* CdZnHg2Se3Te in Cm: PET-OMAD-S (machine-learned potential) bulk modulus B0 49 GPa
* La3Se4 in No. 220: HSE06 N(E) within ~0.4 eV of EF 0.597 states/eV per atom
* Be2Hg8Se6TeS3 in No. 5: B1WC (remark: doubtful: it includes the strain energy of another functional's geometry) ΔE_mix vs. Imm2 BeHg4Se3Te2 and Imm2 BeHg4Se3S2 5.259 meV/atom
* Sc3InO2 in No. 59, neutral indium-on-scandium antisite defect (12-fold site), 24-atom cell: HSE06 N(E) within ~0.4 eV of EF 0.199 states/eV per atom
* LuO2 in No. 12: r²SCAN+SOC mean atomic volume 12.1 Å³/atom
* Ca4Mg in P-421c: HISS calculated electronic band gap 0.00 eV
* CoRuP2 in P21/m, neutral P-on-Co antisite, 32-atom cell, from the pure elements: vdW-DF-cx (remark: doubtful: it includes the strain energy of another functional's geometry) formation energy 2.99 eV
* Sc4PtCu2Ga in No. 166, substitutional tungsten on the scandium site (14-fold site), 1 in 16: r2SCAN a-axis lattice constant 4.598 angstrom, cell length c 22.78 angstrom, average distance from the dopant site to its 14 nearest neighbors 2.955 angstrom, relative variation of the volume per atom -1.146 %
* SrLa2AlO in P2/m, Cl substituting for O, 1 in 6: r2SCAN N(E) within ~0.4 eV of EF 0.536 states/eV per atom
* calcium pyrotantalate in No. 227, substitutional iron on the calcium site, 1 in 8: HSE12s (remark: doubtful) calculated largest energy gap near the Fermi level 3.084 eV
* ZrIn2Al in I4/mmm, (100) surface, 6.2 Å film: PBEsol surface energy per unit area 1.44 J/m^2
* Nb4InC2Se in No. 187, substitutional nitrogen on the carbon site, 12.5% N: HSE06 N(E) within ~0.4 eV of EF 0.348 states/eV per atom
* VMo2 in No. 63, (010) face, 6.5 Å film: HSE06 (remark: doubtful: the k-mesh, or the interpolation on it, may be too coarse) N(E) within ~0.2 eV of EF 0.777 states/eV per atom
* InMnTiS3 in No. 63, neutral manganese-on-titanium antisite defect, 36-atom cell, from the pure elements: LDA (remark: not the ground state; doubtful: it includes the strain energy of another functional's geometry) formation energy 2.90 eV
* Rb2PdF2Cl2 in No. 65: HISS (remark: doubtful) calculated largest energy gap near the Fermi level 4.253 eV
* Rh2Au3Zn4 in No. 164, (10-10) face, 14.8 Å film: vdW-DF3-opt1 (remark: doubtful: it includes the strain energy of another functional's geometry) surface energy per unit area 1.68 J/m^2
* TaVO5 in No. 62, substitutional molybdenum on the vanadium site, 1 in 4: HSE06 (remark: doubtful: a hybrid seldom loses a moment, so this one has probably kept a false state from its start) calculated largest energy gap near the Fermi level 3.119 eV, calculated ε(lowest unoccupied) − ε(highest occupied) 0.000 eV, net spin magnetization integrated over the cell 0.000 μB, maximum local spin moment 0.003 μB
* BaTi4S8 in No. 166, substitutional selenium on the sulfur site (site 1 of 2), 3.12% Se: r2SCAN a-axis lattice constant 6.892 angstrom, cell length c 22.84 angstrom, average distance from the dopant site to its 3 nearest neighbors 2.577 angstrom, relative variation of the volume per atom 0.096 %
* Mg2YAg, (110) slab, about 7 Å thick: HSE06 N(E) within ~0.2 eV of EF 0.632 states/eV per atom
* ordered Na0.625Li0.375 in No. 229: HSE06 N(E) within ~0.4 eV of EF 0.421 states/eV per atom
* Nd2CuZn4Ga3 in No. 115: PBEsol N(E) within ~0.4 eV of EF 1.502 states/eV per atom, degree of spin polarisation around EF 69.88 %, maximum local spin moment 3.281 μB
* ScZr2P in No. 63: HSE06 (remark: doubtful: it includes the strain energy of another functional's geometry) formation energy -0.92 eV/atom
* MnCoGe in No. 189, (10-10) face, 5.3 Å film: PBEsol work function 4.41 eV
* Zr2Sn in No. 140, neutral boron in an interstitial position, 24-atom cell: r²SCAN+SOC N(E) within ~0.4 eV of EF 0.555 states/eV per atom